Simulation summary

tetragonal Sn$_2$GeC [P$\bar{4}$m2]
functional: r2SCAN meta-GGA
remark: doubtful: it includes the strain energy of another functional's geometry
energy of mixing ΔE$_{mix}$ (reference states: SnGe and SnC, both in space group F$\bar{4}$3m): 255.0 meV/atom

cubic Sn$_4$GeC$_3$ [P$\bar{4}$3m]
functional: r2SCAN meta-GGA
remark: doubtful: it includes the strain energy of another functional's geometry
energy of mixing ΔE$_{mix}$ (reference states: SnGe and SnC, both in space group F$\bar{4}$3m): 228.2 meV/atom